Simulation summary

We ran PBE0-D3(BJ)//ωB97X-D3(BJ) on electron ionization of gaseous SnF4(C2H4) with neutral loss of SnF4 to leave C2H4⁺ and 2 free electrons (remark: not checked against measurements) and found that its thermochemical threshold energy at 0 K is 10.58 eV.
When electron-attachment-induced dissociation of gaseous AsI into I⁻ and a neutral arsenic atom is calculated with CCSD(T)//ωB97X-D3(BJ) (remark: not checked against measurements), the thermochemical threshold energy at 0 K is -1.03 eV.
When the gas-phase dissociative ionization e⁻ + Mg(OEt) → Mg + OEt⁺ (rearranged) + 2 e⁻ is calculated with CCSD(T)//ωB97X-D3(BJ) (remark: not checked against measurements), the thermochemical threshold energy at 0 K is 8.88 eV.
We ran ωB97M-V//ωB97X-D3(BJ) on the gas-phase ion-pair formation e⁻ + SiEt2Cl → SiEt2⁺ + Cl⁻ + e⁻ (remark: not checked against measurements) and found that its thermochemical threshold energy at 0 K is 7.67 eV.
When the gas-phase dissociative ionization e⁻ + tBuCOOH → (CH3)2CC(O)OH⁺ (rearranged) + CH3 + 2 e⁻ (parent molecule: pivalic acid) is calculated with PBE0-D3(BJ)//ωB97X-D3(BJ), the thermochemical threshold energy at 0 K is 10.31 eV.
We ran ωB97M-V//ωB97X-D3(BJ) on the gas-phase ion-pair formation e⁻ + Os(OH)3 → Os(OH)2⁺ + OH⁻ + e⁻ (remark: not checked against measurements; includes a large, rough spin-orbit shift; a ground state's spin is unsure) and found that its thermochemical threshold energy at 0 K is 9.80 eV.
We ran ωB97M-V//ωB97X-D3(BJ) on the gas-phase ion-pair formation e⁻ + CH2I2 → CH2I⁺ + I⁻ + e⁻ (remark: not checked against measurements) and found that its thermochemical threshold energy at 0 K is 7.52 eV.
We ran ωB97M-V//ωB97X-D3(BJ) on the gas-phase dissociative ionization e⁻ + ZrMeCl2 → ZrCl2 + CH3⁺ + 2 e⁻ (remark: not checked against measurements) and found that its thermochemical threshold energy at 0 K is 12.91 eV.
We ran B2GP-PLYP-D3(BJ)//ωB97X-D3(BJ) on the gas-phase dissociative ionization e⁻ + AlMe2(CH2tBu) → AlMe2 + CH2tBu⁺ (rearranged) + 2 e⁻ (remark: not checked against measurements) and found that its thermochemical threshold energy at 0 K is 9.77 eV.
We ran PBE0-D3(BJ)//ωB97X-D3(BJ) on the gas-phase dissociative ionization e⁻ + In(NCO)3 → In(NCO)2⁺ + NCO + 2 e⁻ (remark: not checked against measurements) and found that its thermochemical threshold energy at 0 K is 11.56 eV.
We ran CCSD(T)//ωB97X-D3(BJ) on dissociative electron ionisation of isolated Al(SH) (products: Al⁺, SH, 2 e⁻) (remark: not checked against measurements) and found that its thermochemical threshold energy at 0 K is 9.86 eV.
When the gas-phase dissociative ionization e⁻ + ZnMe(NCO) → ZnMe + NCO⁺ + 2 e⁻ is calculated with PBE0-D3(BJ)//ωB97X-D3(BJ) (remark: not checked against measurements), the thermochemical threshold energy at 0 K is 16.25 eV.